compound, symmetry, functional, result
rhombohedral Li₄Tb₃DyTe₈, R3̄m, r2SCAN+rVV10, electron DOS mass m_de 0.99 m_0; N_C (300 K) 2.5e+19 cm^-3; gap to the next-higher conduction band 0.00 eV; valence-band hole effective mass 0.56 m_0; density of states effective mass of holes 1.5 m_0; N_v at room temperature 4.6e+19 cm^-3
hexagonal Ta₂CAs, P6₃/mmc, DFT (r2SCAN), orbital-resolved DOS at E_F for Ta 5d (eV⁻¹ per Ta atom) 0.44; orbital-resolved DOS at E_F for C 2p (eV⁻¹ per C atom) 0.071; orbital-resolved DOS at E_F for As 4s (eV⁻¹ per As atom) 0.013; orbital-resolved DOS at E_F for As 4p (eV⁻¹ per As atom) 0.14
tetragonal RuPd₄Pt₅, P4/mmm, DFT (r2SCAN), worst-axis resistivity scaling figure of merit ρ_0 × λ 14.4 ×10⁻¹⁶ Ω m²
ZrO2, P4/n, DFT (r2SCAN), effective mass of holes in the a–b plane 1.8 m_0; effective hole mass along the crystallographic c axis 5.8 m_0